Simulation summary

When the recoil ejection of F from the surface of fluorinated monoclinic ZrO₂(1̄11) at a coverage of 18.0 F nm⁻² (F atom 0.86 Å below the topmost atom, with 2 F-Zr bonds to the surface, 8.146 eV recoil along the outward surface normal, 1.33 nm² cell, 0 K, single trajectory) is calculated with r2SCAN molecular dynamics, the magnetisation integrated within the F's atomic spheres at t = 65.6 fs is 0.50 μ_B.